DFT results

Within r²SCAN+rVV10//rev-vdW-DF2, the elementary step CH₂C(CH₂)NCHCHN* + * → CH₂C(CH₂)N* + CHCHN* on Al-terminated NiAl(100) (remark: the same calculation in rev-vdW-DF2 missed its lab check) is found to have an activation barrier from the adsorbed reactant of 1.37 eV.
the third transition state in the aqueous cleavage of the Si-Si bond of Si(SiH3)(OH)2-SiH3 (a cluster model of silicon) by OH⁻ (1 further explicit water, etchant at 1 mol/L, associative path; at this point: H transfer) was studied in ωB97M-V/SMD//B3LYP-D4, where its intrinsic atomic orbital charge on the central Si equals 1.56 e and its intrinsic atomic orbital charge on the leaving Si equals 0.00 e.
The band of the bend of SiH bonded to three Ge (2 modes per cell) at the reacting site after the step Si-H* + Hf(NMe2)4 → Si-Hf(NMe2)3* + HNMe2 on hydrogen-terminated Si₀.₅Ge₀.₅(100) (2×1 reconstruction, one hydrogen atom at each end of every dimer) (A_cell = 1.2 nm²) was studied in r²SCAN+rVV10 (remark: not checked against measurements; one random arrangement of the alloy; the product may have lower forms), where its infrared intensity (per cell, field normal to the surface) equals 0.5 km/mol.
P replacing Ti at the bilayer graphene/C54 TiSi₂(001) coincidence interface (1 solute/0.59 nm², 1:4 surface cells, twisted by 0.1°, graphene strained by -2.8% and -3.4% in plane, shortest axis a and longest c) was studied in rev-vdW-DF2 (remark: the same calculation in r2SCAN missed its lab check; an idealized interface, with no sites tried inside the graphene; may depend strongly on the coverage; the fracture surfaces are metastable), where its Rice-Wang change in the work of separation per solute atom (negative if embrittling) (solute on the TiSi2 fracture surface) equals -0.49 eV.
Within LDA, a parallel bilayer of MoSi₂N₄ midway between AbBcBbA BcCaCcB and AbBcBbA CaAbAaC stacking (anion sites in capitals, lowest plane first, at a biaxial strain of -2%) (remark: not checked against measurements) is found to have an energy relative to AbBcBbA BcCaCcB stacking of 7.90 meV per unit cell and an interlayer spacing between the facing atomic planes of 3.103 Å.
Within r²SCAN ΔSCF on r²SCAN+rVV10 geometries, a surface Pd atom (bonded to H and 9 Pd, and to Si of the adsorbate; 0.1 Å above the adsorbate-free surface's top heavy atom; one of 4 alike) beside reacted Si2H6 (split into 2 × SiH (on Pd) and 4 × H (on Pd)) on bare Pd(111) slab (adsorbed at an areal density of 0.95/nm²) (remark: its lab check passed, but had no case like this; other products may be lower) is found to have a core-level Pd 3d5/2 binding energy (from the Fermi level, calibrated to one measured line) of 336.14 eV, a core-level Pd 3d5/2 binding-energy shift (relative to the substrate's own line) of 1.06 eV, an initial-state part of the Pd 3d5/2 shift (relative to the substrate's own line) of 0.41 eV and a final-state (screening) part of the Pd 3d5/2 shift (relative to the substrate's own line) of 0.65 eV.
Within r2SCAN, a Sb atom occupying a Zn lattice site (Sb_Zn) in zinc-blende ZnS is found to have a Bader charge of the Sb atom (defect charge +3) of 1.70 e, a Bader charge of the Sb atom (defect charge +2) of 1.42 e, a Bader charge of the Sb atom (defect charge +1) of 1.26 e, a Bader charge of the Sb atom (defect charge 0) of 0.87 e and a Bader charge of the Sb atom (defect charge -1) of 0.55 e.
A Br atom (bonded to C of the surface; accepting an H bond from O) of reacted HBr (split into CH3Br (with CH3 from the slab, with no bond to the surface) and H (on O)) on α-cristobalite SiO₂(101) with a surface OCH₃ density of 4.9 nm⁻² (adsorbed at an areal density of 0.61/nm²) was studied in r²SCAN ΔSCF on r²SCAN+rVV10 geometries (remark: its lab check passed, but had no case like this; other products may be lower), where its core-level Br 3d5/2 binding energy (from the vacuum level of the adsorbate-free surface, calibrated to one measured line) equals 75.41 eV.
Within r2SCAN, an additional germanium atom in the amorphous Ta₄₀W₃₅Si₂₅ matrix (initial guess: largest voids, structure relaxed, mean across sites) (remark: this method missed its lab check; a learned potential made the glass; an estimate, as the glass settled further at some sites; the glass settled further at some sites; single hops understate the barrier to diffusion) is found to have a solution energy at the easiest hop's saddle (against bulk Ge) of 2.23 eV.
A Si dangling bond (backed by one Ge, one O and one Si) (charge 0; spin moment 1 μB; 0.4 Å into the Si0.5Ge0.5 from the Si0.5Ge0.5/SiO2 interface at the channel's lower face; nearest its centre are Si at 0.0 Å, O at 1.6 Å and Si at 2.3 Å) in a stack of HfO₂/SiO₂ bilayer on (001)-oriented Si₀.₅Ge₀.₅ epitaxially strained to the Si lattice was studied in PBEsol on HSE06 geometries (remark: atoms' shifts narrowly missed their lab check; one small model of the interface; the alloy is an ordered stand-in), where its initial-state Si 2p binding-energy shift caused by the defect (one atom 4.2 Å from the defect's centre) equals 0.01 eV, its initial-state Si 2p binding-energy shift caused by the defect (one atom 4.3 Å from the defect's centre) equals 0.00 eV and its initial-state O 1s binding-energy shift caused by the defect (one atom 4.3 Å from the defect's centre) equals 0.00 eV.
the gas-phase ion-pair formation e⁻ + SbH2(NEt2) → SbH(NEt2)⁺ + H⁻ + e⁻ was studied in PBE0-D3(BJ)//ωB97X-D3(BJ) (remark: not checked against measurements), where its thermochemical threshold energy at 0 K equals 8.51 eV.
Within r2SCAN, an O atom (neighbours Zn at 2.00 Å (which has 3 O), Zn at 2.10 Å (4 O), In at 2.10 Å (4 O), In at 2.35 Å (5 O); 2.47 Å from the defect) at an O vacancy holding two H (charge 0; as two H on metals; the missing O was bonded to 1 In, 1 Ga and 1 Zn; nearest metals Ga at 1.8 Å, Zn at 1.9 Å, In at 2.2 Å, Ga at 3.2 Å and Ga at 3.5 Å) in amorphous In-Ga-Zn oxide (In:Ga:Zn = 3:2:1) (remark: not checked against measurements; a learned potential made the glass; with the core hole its sign may differ) is found to have an initial-state O 1s binding-energy shift (relative to its element's mean in the defect-free film) of 0.29 eV and an initial-state O 1s binding-energy shift (relative to the same atom without the defect) of 0.39 eV.